Calculated properties

cubic indium(III) oxide, (V(In) + Zr(In)) complex, charge -1, spin 1/2, on the In site with 6 O at a mean 2.18 Å and the In site with 6 O at a mean 2.19 Å, about C1 symmetry, nucleus: In with 6 O at 2.10 to 2.27 Å, 2.22 Å from the atom with the most spin | hybrid DFT (HSE06) (remark: this charge is never the stable one; the sign means little, as η is near 1) | quadrupolar coupling constant C_Q of ¹¹⁵In 193 MHz | electric field gradient asymmetry parameter 0.98